Computed values

At the spin-polarized r2SCAN+rVV10 on geometries relaxed without spin level, a shorted ferroelectric capacitor of (001)-oriented Hf₀.₅Zr₀.₅O₂ (space group Pca2_1) with SrO-terminated SrVO₃(001) electrodes (8 cation planes thick, ordered alloy, cubic perovskite SrVO3 strained to fit the film, abrupt single-domain model, polarization counted from cubic fluorite) (remark: the same calculation in HSE06 missed its lab check; the electrode is strained by up to 6.8%; sensitive to spin) shows an electron Schottky barrier height with polarization pointing away from the interface of 1.95 eV, an electron injection barrier at the electrode to which the polarization points of 2.33 eV, a hole Schottky barrier height with polarization pointing away from the interface of 2.67 eV and a depth of the valence-band maximum below the electrode Fermi level (P toward the interface) of 2.29 eV.

At the B3LYP-D4/C-PCM level, the first transition state in the aqueous cleavage of the Si-Si bond of Si(SiH3)F2-SiH3 (a cluster model of silicon) by H3PO4 (3 further explicit waters, etchant at 1 mol/L, associative path; at this point: Si-O forms) (remark: the vibrations don't confirm a saddle) shows a Si-Si bond distance (bond to the leaving group) of 2.342 angstrom, an interatomic distance r(Si-O) for the developing bond of 2.141 angstrom and an angle between the incoming and leaving groups at the reaction center of 81 °.

At the transition-state theory on RPBE//r2SCAN+rVV10 level, the reaction N-H* + AlMe2(OiPr) → N-AlMe(OiPr)* + CH4 (first ligand exchange) on AlN (101̄0) surface, NH₂:Al = 1:1 and H:N = 1:1 in the top layer, NH₂ on Al and H on N (slab model with a 0.93 nm² lateral cell) (remark: r2SCAN+rVV10 missed its lab check on barriers; a higher saddle may lie on the way; other bonds change too) shows a log10(k/s⁻¹) from the adsorbed state at 100 °C of 0.6 and a log10(k/s⁻¹) from the adsorbed state at 200 °C of 3.1.

According to CCSD(T)//ωB97X-D3(BJ), the gas-phase dissociative ionization e⁻ + La(vinyl)Cl2 → La(vinyl)Cl + Cl⁺ + 2 e⁻ (remark: not checked against measurements) has a thermochemical threshold Eth(0 K) of 18.20 eV.